Simulation summary

the surface reaction CHCHCHCH(CH)O(ads) + O(ads) → CHCHCHCH(C)O(ads) + OH(ads) on Mo(111) was studied in optB88-vdW//rev-vdW-DF2 (remark: the same calculation in rev-vdW-DF2 missed its lab check), where its activation barrier from the separately adsorbed reactants equals 1.05 eV.

Within r2SCAN+rVV10//rev-vdW-DF2, the reaction RuCp2* + H* → Ru(Cp)* + CpH* on Ru(0001) precovered with 7.5 H per nm² (supercell area of 1.59 nm²) (remark: the same calculation in rev-vdW-DF2 missed its lab check on clean surfaces' barriers; the path may rise further; only an estimate, as no saddle converged) is found to have an activation barrier from the separately adsorbed reactants of 2.11 eV.